Relaxed structures from a DFT study of these cases:
- the reaction Hf(NH2)* + F* + NH3(g) → Hf(NH2)2* + HF(g) at a top Hf atom (originally bonded to 6 F) on HfF4(100)
- the reaction Hf(NH2)2* + 2 F* → Hf vacancy + HfF2(NH2)2(g) at a top Hf atom (originally bonded to 6 F) on HfF4(100)
- the reaction Hf* + 4 F* → Hf vacancy + HfF4(g) at a top Hf atom (originally bonded to 6 F) on HfF4(100)
- the reaction Hf* + 4 F* + 2 NH3(g) → Hf vacancy + HfF2(NH2)2(g) + 2 HF(g) at a top Hf atom (originally bonded to 6 F) on HfF4(100)
- the etch reaction HfF4(s) + 2 NH3(g) → HfF2(NH2)2(g) + 2 HF(g) of bulk HfF4 (C2/c)
- a top Hf atom (originally bonded to 6 F) carrying 1 NH2 (the surface has 1 F fewer) on HfF4(100)
- a top Hf atom (originally bonded to 6 F) carrying 2 NH2 (the surface has 2 F fewer) on HfF4(100)

They can include metastable forms and reference structures, such as a clean host or a free molecule. Learned potentials proposed many of the starting structures, and made any amorphous part.

A slab (F126H4Hf32N2), relaxed in r2SCAN+rVV10 with the first 54 atoms held:
164
Lattice="12.5099 0 0 -3.1301 12.1119 0 0 0 32.5" pbc="T T F"
F 6.862 3.337 6
F -0.847 4.198 6.009
F -0.958 9.393 6
F 3.844 10.254 6.009
F 12.185 1.041 6.611
F 3.534 3.062 6.595
F 4.365 7.097 6.611
F 8.224 9.118 6.595
F 9.27 5.714 6.898
F 1.45 11.769 6.898
F 7.005 0.626 7.086
F -0.815 6.682 7.086
F 9.272 3.13 7.294
F 1.452 9.186 7.294
Hf 7.364 2.529 7.61
Hf 10.753 4.718 7.566
Hf -0.456 8.585 7.61
Hf 2.933 10.774 7.566
F 1.586 2.205 8.095
F 6.276 8.261 8.095
F 4.196 5.037 8.199
F 8.885 11.093 8.199
F 5.468 2.561 8.308
F 10.158 8.617 8.308
F 11.482 2.902 8.389
F 3.661 8.958 8.389
Hf -0.117 1.059 8.47
Hf 3.429 3.119 8.461
Hf 4.573 7.115 8.47
Hf 8.118 9.175 8.461
F 7.421 4.031 8.985
F -0.319 5.206 9.028
F -0.399 10.087 8.985
F 4.371 11.262 9.028
F 1.973 4.347 9.243
F 6.662 10.404 9.243
F 10.512 0.708 9.254
F 3.602 1.217 9.28
F 8.157 1.512 9.276
F 6.129 6.044 9.302
F 2.691 6.764 9.254
F 8.292 7.274 9.28
F 0.337 7.568 9.277
F -1.691 12.1 9.302
F 9.638 5.04 9.384
F 1.818 11.096 9.384
F 0.243 1.979 10.409
F 4.248 3.604 10.396
Hf 7.881 5.522 10.368
Hf 1.084 5.927 10.354
F 4.932 8.034 10.41
F 8.938 9.661 10.396
Hf 0.06 11.578 10.368
Hf 5.774 11.983 10.354
F 7.153 0.322 11.409
F 6.286 4.6 11.414
F 2.779 5.402 11.413
F -0.668 6.356 11.405
F -1.535 10.651 11.408
F 7.469 11.459 11.417
F 4.67 0.394 11.498
F 2.287 0.914 11.523
F 9.428 1.51 11.526
F 8.661 3.906 11.455
F 0.612 4.203 11.457
F 9.347 6.447 11.51
F 6.976 6.979 11.52
F 1.624 7.576 11.507
F 0.843 9.985 11.482
F 5.297 10.263 11.457
F 0.003 0.389 12.349
Hf 0.915 2.271 12.335
F 2.783 3.076 12.35
Hf 4.383 4.426 12.31
F 4.687 6.449 12.348
Hf 5.604 8.327 12.333
Hf 9.078 10.483 12.308
F 7.47 9.143 12.359
F 11.423 2.573 12.712
F 3.607 8.638 12.71
F 9.85 8.63 12.734
F 5.166 2.569 12.75
Hf 5.962 0.706 13.11
F 7.55 2.071 13.14
Hf 9.43 2.875 13.125
F 10.342 4.755 13.062
Hf 10.654 6.773 13.109
F -0.27 8.128 13.052
Hf 1.612 8.918 13.132
F 2.507 10.81 13.101
F 0.899 3.607 13.942
F 5.688 4.769 13.923
F -0.222 5.785 13.94
F 5.604 9.657 13.948
F -2.101 10.816 13.918
F 4.504 11.827 13.893
F 3.994 0.502 13.962
F 9.758 0.989 14.024
F 1.605 1.221 14.037
F 8.093 4.223 13.982
F 3.164 4.887 13.958
F 8.738 6.595 14.024
F 1.898 7.038 14.001
F 6.299 7.268 14.031
F 7.882 10.96 13.979
F 0.275 10.194 14.079
F -1.7 7.543 15.025
F 6.047 1.366 15.058
F 10.163 3.218 15.05
Hf 1.429 5.269 15.075
Hf 7.149 5.689 15.088
F 2.406 9.239 15.057
Hf 6.129 11.329 15.064
Hf -0.661 11.745 15.092
F 8.298 0.785 16.12
F 2.3 3.695 16.11
F 6.767 3.853 16.117
F 7.023 9.769 16.094
F 4.522 10.513 16.14
F -2.447 12.091 16.146
F -0.18 4.433 16.155
F 8.865 5.207 16.238
F 5.447 5.95 16.226
F 0.508 6.82 16.175
F -1.073 10.017 16.247
F 1.123 11.293 16.186
F 2.847 6.109 16.294
F 10.572 0.063 16.446
F 2.827 1.17 16.419
F 7.509 7.249 16.399
Hf 6.874 1.999 16.976
Hf 10.452 4.121 16.981
Hf -0.934 8.074 16.973
Hf 2.657 10.172 16.969
F 11.517 2.309 17.14
F 4.863 2.451 17.075
F 9.573 8.478 17.083
F 3.781 8.381 17.164
F 0.989 8.966 17.224
F 8.798 2.882 17.272
F 10.869 6.137 17.316
F 6.213 0.063 17.405
Hf 12.015 0.466 17.823
Hf 2.914 2.673 17.894
Hf 4.147 6.519 17.861
Hf 7.591 8.723 17.897
F 8.775 10.611 18.143
F 4.021 4.523 18.199
F 1.273 1.259 18.361
F 1.575 3.825 18.632
F 6.241 9.905 18.566
N 6.079 7.172 18.666
F 6.834 2.259 18.835
H 6.665 6.346 18.812
F -0.901 8.204 18.845
F 10.532 4.069 18.853
F 2.706 10.041 18.851
F 11.107 0.786 19.431
F 3.668 1.922 19.446
N 2.919 6.85 19.387
F 8.48 8.216 19.491
H 5.919 7.523 19.611
H 2.595 7.764 19.686
H 2.449 6.14 19.937

A slab (F126H4Hf32N2), relaxed in r2SCAN+rVV10 with the first 54 atoms held:
164
Lattice="12.5099 0 0 -3.1301 12.1119 0 0 0 32.5" pbc="T T F"
F 6.862 3.337 6
F -0.847 4.198 6.009
F -0.958 9.393 6
F 3.844 10.254 6.009
F 12.185 1.041 6.611
F 3.534 3.062 6.595
F 4.365 7.097 6.611
F 8.224 9.118 6.595
F 9.27 5.714 6.898
F 1.45 11.769 6.898
F 7.005 0.626 7.086
F -0.815 6.682 7.086
F 9.272 3.13 7.294
F 1.452 9.186 7.294
Hf 7.364 2.529 7.61
Hf 10.753 4.718 7.566
Hf -0.456 8.585 7.61
Hf 2.933 10.774 7.566
F 1.586 2.205 8.095
F 6.276 8.261 8.095
F 4.196 5.037 8.199
F 8.885 11.093 8.199
F 5.468 2.561 8.308
F 10.158 8.617 8.308
F 11.482 2.902 8.389
F 3.661 8.958 8.389
Hf -0.117 1.059 8.47
Hf 3.429 3.119 8.461
Hf 4.573 7.115 8.47
Hf 8.118 9.175 8.461
F 7.421 4.031 8.985
F -0.319 5.206 9.028
F -0.399 10.087 8.985
F 4.371 11.262 9.028
F 1.973 4.347 9.243
F 6.662 10.404 9.243
F 10.512 0.708 9.254
F 3.602 1.217 9.28
F 8.157 1.512 9.276
F 6.129 6.044 9.302
F 2.691 6.764 9.254
F 8.292 7.274 9.28
F 0.337 7.568 9.277
F -1.691 12.1 9.302
F 9.638 5.04 9.384
F 1.818 11.096 9.384
F 0.243 1.979 10.409
F 4.248 3.604 10.396
Hf 7.881 5.522 10.368
Hf 1.084 5.927 10.354
F 4.932 8.034 10.41
F 8.938 9.661 10.396
Hf 0.06 11.578 10.368
Hf 5.774 11.983 10.354
F 7.157 0.316 11.42
F 8.657 3.897 11.439
F 6.284 4.605 11.416
F 2.777 5.405 11.424
F -0.652 6.357 11.435
F 0.86 9.964 11.439
F -1.53 10.65 11.413
F 7.466 11.459 11.429
F 4.665 0.38 11.514
F 2.284 0.918 11.514
F 9.435 1.507 11.521
F 0.61 4.202 11.451
F 9.344 6.442 11.522
F 6.971 6.98 11.509
F 1.632 7.578 11.493
F 5.297 10.261 11.456
Hf 0.914 2.277 12.335
F 2.783 3.08 12.342
Hf 4.383 4.426 12.313
Hf 5.607 8.326 12.337
F 7.474 9.139 12.346
Hf 9.077 10.479 12.306
F 0.003 0.387 12.36
F 4.688 6.449 12.367
F 5.175 2.571 12.733
F 11.426 2.567 12.714
F 3.609 8.632 12.726
F 9.86 8.624 12.723
F 10.351 4.75 13.032
Hf 5.964 0.712 13.124
F 7.558 2.067 13.13
Hf 9.429 2.88 13.112
Hf 10.649 6.769 13.138
F -0.259 8.11 13.09
Hf 1.606 8.918 13.099
F 2.527 10.808 13.098
F 0.896 3.633 13.936
F 8.076 4.228 13.949
F 5.685 4.76 13.925
F 5.608 9.669 13.945
F 0.242 10.271 13.922
F -2.136 10.808 13.918
F 4.495 11.852 13.941
F 4.033 0.549 13.991
F 9.764 0.978 14.026
F 1.647 1.239 14.011
F 3.181 4.843 13.995
F -0.27 5.787 14.041
F 1.906 6.992 13.971
F 6.354 7.277 14.011
F 7.875 10.9 14.01
F 8.759 6.585 14.05
F 10.139 3.232 15.023
F -1.716 7.597 15.047
F 2.271 9.211 15.032
F 6.083 1.432 15.075
Hf 1.452 5.274 15.1
Hf 7.139 5.67 15.096
Hf 6.142 11.336 15.072
Hf -0.666 11.733 15.056
F 0.702 0.06 16.067
F 2.218 3.612 16.138
F 6.74 3.863 16.129
F 5.44 6.094 16.146
F 4.482 10.516 16.114
F 1.124 11.238 16.102
F 8.362 0.771 16.197
F -0.14 4.446 16.232
F 8.863 5.165 16.21
F 0.567 6.881 16.189
F 6.824 9.702 16.211
F -1.024 9.989 16.158
F 2.912 1.093 16.447
F 2.864 5.981 16.379
F 7.595 7.222 16.432
F 7.536 12.04 16.417
Hf 2.643 10.139 16.93
Hf 6.916 2 16.993
F 11.361 2.241 17.049
Hf 10.462 4.095 16.977
Hf -0.899 8.085 16.983
F 3.6 8.308 16.982
F 9.617 8.669 17.107
F 4.881 2.55 17.154
F 10.846 6.167 17.238
F 6.154 0.076 17.322
F 8.767 2.916 17.33
F 0.962 9.026 17.383
Hf 2.972 2.597 17.827
Hf 7.675 8.671 17.838
Hf 12.108 0.43 17.873
Hf 4.222 6.525 17.952
F 1.052 2.032 18.136
F 3.26 4.465 18.403
F 8.084 10.566 18.369
N 5.697 8.194 18.592
F -2.035 11.59 18.579
F 5.617 5.452 18.717
H 5.074 8.996 18.69
F 10.658 4.1 18.84
F 3.024 10.054 18.794
F 6.84 2.084 18.861
F -0.959 8.12 18.857
F 8.341 7.706 19.311
F 11.17 0.936 19.424
F 3.459 1.741 19.424
N 2.969 7.001 19.436
H 5.864 7.875 19.548
H 2.563 7.914 19.604
H 2.686 6.381 20.184

A slab (F126H4Hf32N2), relaxed in r2SCAN+rVV10 with the first 54 atoms held:
164
Lattice="12.5099 0 0 -3.1301 12.1119 0 0 0 32.5" pbc="T T F"
F 6.862 3.337 6
F -0.847 4.198 6.009
F -0.958 9.393 6
F 3.844 10.254 6.009
F 12.185 1.041 6.611
F 3.534 3.062 6.595
F 4.365 7.097 6.611
F 8.224 9.118 6.595
F 9.27 5.714 6.898
F 1.45 11.769 6.898
F 7.005 0.626 7.086
F -0.815 6.682 7.086
F 9.272 3.13 7.294
F 1.452 9.186 7.294
Hf 7.364 2.529 7.61
Hf 10.753 4.718 7.566
Hf -0.456 8.585 7.61
Hf 2.933 10.774 7.566
F 1.586 2.205 8.095
F 6.276 8.261 8.095
F 4.196 5.037 8.199
F 8.885 11.093 8.199
F 5.468 2.561 8.308
F 10.158 8.617 8.308
F 11.482 2.902 8.389
F 3.661 8.958 8.389
Hf -0.117 1.059 8.47
Hf 3.429 3.119 8.461
Hf 4.573 7.115 8.47
Hf 8.118 9.175 8.461
F 7.421 4.031 8.985
F -0.319 5.206 9.028
F -0.399 10.087 8.985
F 4.371 11.262 9.028
F 1.973 4.347 9.243
F 6.662 10.404 9.243
F 10.512 0.708 9.254
F 3.602 1.217 9.28
F 8.157 1.512 9.276
F 6.129 6.044 9.302
F 2.691 6.764 9.254
F 8.292 7.274 9.28
F 0.337 7.568 9.277
F -1.691 12.1 9.302
F 9.638 5.04 9.384
F 1.818 11.096 9.384
F 0.243 1.979 10.409
F 4.248 3.604 10.396
Hf 7.881 5.522 10.368
Hf 1.084 5.927 10.354
F 4.932 8.034 10.41
F 8.938 9.661 10.396
Hf 0.06 11.578 10.368
Hf 5.774 11.983 10.354
F 7.136 0.341 11.371
F 8.667 3.905 11.446
F 6.287 4.598 11.413
F 2.776 5.398 11.417
F -0.665 6.366 11.408
F -1.528 10.648 11.41
F 7.46 11.451 11.426
F 4.665 0.381 11.505
F 2.286 0.918 11.522
F 9.429 1.505 11.527
F 0.61 4.205 11.453
F 9.347 6.445 11.51
F 6.974 6.975 11.526
F 1.622 7.571 11.515
F 0.867 9.983 11.476
F 5.289 10.262 11.459
F -0.003 0.386 12.339
Hf 0.915 2.274 12.336
Hf 4.383 4.425 12.31
F 4.685 6.447 12.339
Hf 5.602 8.327 12.331
Hf 9.077 10.48 12.31
F 2.784 3.079 12.359
F 7.469 9.136 12.361
F 5.169 2.57 12.745
F 11.429 2.582 12.703
F 3.606 8.634 12.727
F 9.859 8.626 12.726
Hf 5.971 0.707 13.098
F 7.55 2.096 13.13
Hf 9.436 2.878 13.119
F 10.351 4.756 13.054
Hf 10.658 6.768 13.112
F -0.263 8.123 13.086
Hf 1.609 8.919 13.137
F 2.53 10.812 13.149
F 4.594 11.863 13.756
F 0.908 3.621 13.939
F 5.695 4.769 13.918
F -0.214 5.784 13.947
F -2.124 10.815 13.916
F 3.99 0.537 13.957
F 9.803 1.015 14.022
F 1.58 1.223 14.037
F 8.105 4.239 13.962
F 3.187 4.893 13.979
F 8.724 6.6 14.012
F 1.923 7.017 14.002
F 6.269 7.259 14.042
F 5.594 9.638 13.963
F 0.258 10.242 14.002
F 7.868 10.931 13.99
F 6.079 1.306 15.047
F 10.156 3.24 15.05
F -1.72 7.512 15.03
Hf 6.112 11.358 15.038
Hf 1.442 5.272 15.091
Hf 7.158 5.678 15.073
F 2.302 9.197 15.078
Hf -0.661 11.746 15.074
F 4.369 10.675 15.967
F 8.325 0.828 16.104
F 2.318 3.69 16.087
F 6.777 3.827 16.074
F -0.174 4.446 16.162
F 0.512 6.844 16.167
H 4.434 8.417 16.153
F 6.869 9.795 16.181
F -1.053 9.974 16.182
F 1.09 11.296 16.167
F -2.441 12.038 16.161
F 8.85 5.219 16.254
F 5.457 5.909 16.254
F 10.593 0.066 16.398
F 2.792 1.172 16.405
F 2.821 6.101 16.419
F 7.492 7.28 16.354
Hf 6.86 1.992 16.982
F 4.852 2.429 17.023
Hf 10.453 4.117 16.987
Hf -0.941 8.072 16.972
F 9.556 8.501 17.033
Hf 2.622 10.16 17.007
F 11.528 2.305 17.125
N 4.053 8.448 17.1
F 8.798 2.895 17.288
F 10.861 6.138 17.319
F 0.964 8.97 17.306
F 6.204 0.085 17.445
H 4.753 8.962 17.655
Hf 11.999 0.456 17.812
Hf 2.899 2.648 17.886
Hf 4.24 6.467 17.905
Hf 7.629 8.668 17.911
F 8.695 10.593 18.149
F 3.997 4.449 18.204
F 1.256 1.204 18.378
F 1.513 3.771 18.568
H 6.825 6.157 18.693
N 6.219 6.98 18.674
F 6.194 9.722 18.66
F 6.801 2.347 18.825
F -0.996 8.237 18.835
F 10.55 4.062 18.856
F 2.774 10.065 18.874
F 11.022 0.776 19.38
F 3.664 1.873 19.418
F 3.353 6.905 19.498
F 8.555 8.17 19.477
H 6.124 7.237 19.658

A slab (F126H4Hf32N2), relaxed in r2SCAN+rVV10 with the first 54 atoms held:
164
Lattice="12.5099 0 0 -3.1301 12.1119 0 0 0 32.5" pbc="T T F"
F 6.862 3.337 6
F -0.847 4.198 6.009
F -0.958 9.393 6
F 3.844 10.254 6.009
F 12.185 1.041 6.611
F 3.534 3.062 6.595
F 4.365 7.097 6.611
F 8.224 9.118 6.595
F 9.27 5.714 6.898
F 1.45 11.769 6.898
F 7.005 0.626 7.086
F -0.815 6.682 7.086
F 9.272 3.13 7.294
F 1.452 9.186 7.294
Hf 7.364 2.529 7.61
Hf 10.753 4.718 7.566
Hf -0.456 8.585 7.61
Hf 2.933 10.774 7.566
F 1.586 2.205 8.095
F 6.276 8.261 8.095
F 4.196 5.037 8.199
F 8.885 11.093 8.199
F 5.468 2.561 8.308
F 10.158 8.617 8.308
F 11.482 2.902 8.389
F 3.661 8.958 8.389
Hf -0.117 1.059 8.47
Hf 3.429 3.119 8.461
Hf 4.573 7.115 8.47
Hf 8.118 9.175 8.461
F 7.421 4.031 8.985
F -0.319 5.206 9.028
F -0.399 10.087 8.985
F 4.371 11.262 9.028
F 1.973 4.347 9.243
F 6.662 10.404 9.243
F 10.512 0.708 9.254
F 3.602 1.217 9.28
F 8.157 1.512 9.276
F 6.129 6.044 9.302
F 2.691 6.764 9.254
F 8.292 7.274 9.28
F 0.337 7.568 9.277
F -1.691 12.1 9.302
F 9.638 5.04 9.384
F 1.818 11.096 9.384
F 0.243 1.979 10.409
F 4.248 3.604 10.396
Hf 7.881 5.522 10.368
Hf 1.084 5.927 10.354
F 4.932 8.034 10.41
F 8.938 9.661 10.396
Hf 0.06 11.578 10.368
Hf 5.774 11.983 10.354
F 7.134 0.35 11.368
F 8.669 3.9 11.439
F 6.286 4.597 11.408
F 2.774 5.397 11.42
F -0.662 6.363 11.413
F -1.526 10.647 11.411
F 7.461 11.451 11.423
F 4.666 0.377 11.506
F 2.287 0.918 11.524
F 9.426 1.502 11.534
F 0.61 4.202 11.453
F 9.346 6.444 11.515
F 6.974 6.974 11.524
F 1.624 7.573 11.512
F 0.87 9.982 11.473
F 5.287 10.262 11.456
F 0 0.386 12.335
Hf 0.916 2.275 12.336
Hf 4.384 4.424 12.312
F 4.683 6.447 12.341
Hf 5.603 8.325 12.331
Hf 9.078 10.481 12.307
F 2.785 3.077 12.361
F 7.469 9.136 12.358
F 5.17 2.566 12.743
F 11.431 2.579 12.709
F 3.605 8.632 12.732
F 9.86 8.628 12.727
F 10.362 4.754 13.042
Hf 5.973 0.706 13.097
Hf 9.436 2.883 13.119
Hf 10.656 6.769 13.118
F -0.264 8.122 13.083
Hf 1.607 8.919 13.132
F 7.549 2.1 13.15
F 2.532 10.812 13.156
F 4.609 11.865 13.732
F 0.909 3.627 13.942
F 8.113 4.261 13.937
F 5.702 4.763 13.904
F -2.125 10.82 13.918
F 3.983 0.541 13.951
F 9.811 1.021 14.031
F 1.573 1.226 14.043
F 3.187 4.885 13.986
F -0.225 5.788 13.972
F 8.743 6.61 14.028
F 1.916 7.014 14
F 6.281 7.256 14.037
F 5.591 9.636 13.957
F 0.254 10.245 13.992
F 7.868 10.935 13.984
F -1.708 7.532 15.039
Hf 6.112 11.36 15.026
F 6.079 1.265 15.057
F 10.15 3.25 15.053
Hf 1.443 5.273 15.098
Hf 7.158 5.671 15.08
F 2.282 9.196 15.08
Hf -0.658 11.748 15.07
F 4.357 10.688 15.94
F 6.803 3.783 16.033
F 8.334 0.827 16.106
F 2.299 3.69 16.113
H 4.379 8.393 16.085
F 6.869 9.785 16.149
F -0.177 4.441 16.176
F 5.469 5.864 16.225
F 0.523 6.841 16.186
F -1.049 9.974 16.181
F 1.094 11.298 16.159
F -2.438 12.028 16.171
F 8.847 5.214 16.257
F 10.59 0.044 16.409
F 2.797 1.175 16.403
F 2.844 6.095 16.398
F 7.494 7.284 16.359
Hf 6.869 1.981 16.987
F 4.864 2.429 17.021
Hf 10.447 4.119 16.995
Hf -0.935 8.072 16.975
N 4.043 8.455 17.048
Hf 2.623 10.157 16.997
F 11.513 2.288 17.126
F 9.557 8.512 17.054
F 8.804 2.891 17.313
F 10.857 6.143 17.318
F 0.957 8.982 17.316
F 6.21 0.065 17.458
H 4.777 8.97 17.551
Hf 12.002 0.45 17.809
Hf 2.922 2.651 17.89
Hf 4.226 6.482 17.897
Hf 7.623 8.683 17.893
F 8.689 10.566 18.147
F 4.027 4.456 18.204
F 1.25 1.228 18.363
F 6.076 7.179 18.433
F 1.578 3.781 18.648
F 6.202 9.768 18.616
F 6.807 2.302 18.833
F -0.997 8.241 18.843
F 10.602 4.057 18.859
F 2.792 10.015 18.873
F 11.073 0.743 19.411
F 3.681 1.819 19.397
F 8.425 8.01 19.448
N 3.09 6.877 19.47
H 2.891 7.811 19.815
H 2.581 6.206 20.033
